Calculated properties

Ge$_5$Te$_6$ in C2
functional: r2SCAN
volume per atom: 31.3 Å³ per atom

Sr$_2$ScIrO$_6$ in C2/m
functional: r2SCAN
volume per atom: 12.7 Å³ per atom

MgV$_2$O$_5$ in Cmcm
functional: HSE06
volume per atom: 12.6 Å³ per atom

Nd$_3$SbSe$_2$ in Immm
functional: r2SCAN
volume per atom: 28.7 Å³ per atom